Crystal, Space group, System, Theory, Rh solution enthalpy [eV], Solution enthalpy ΔH_sol of Rh at the solid solubility limit [eV], Relaxation volume of the Rh solute [Å3]
NiCo7, "Fm-3m, cubic", Rh in dilute solid solution, r2SCAN meta-GGA, 0.03, 0.10, 5.0